First-principles data

A Hg atom occupying a Hf lattice site (HgHf) in monoclinic HfO<sub>2</sub> [P2<sub>1</sub>/c, No. 14] (net spin 1 μB at charge -3 and 0 μB at charge -4, in a metastable form at charge -3) was studied in HSE06 (remark: one charge is never the lowest (negative U); it has rearranged away from the named sites; such energies were too low in their lab check), where its vertical emission energy if radiative (electron capture at charge -3) equals 0.25 eV and its vertical photoionization energy (electron release from charge -4) equals 3.17 eV.